Calculated properties

Within r2SCAN+rVV10, a surface O atom (bonded to 2 Hf, and to In of the adsorbate; level with the adsorbate-free surface's top heavy atom) beside intact adsorbed InMe3 on bare monoclinic HfO2(-111) (coverage 0.76 per nm²) is found to have a shortest O–Hf bond length of 2.01 Å, a d_max(O–Hf) of 2.07 Å and an oxygen–indium bond distance to the adsorbate of 2.16 Å.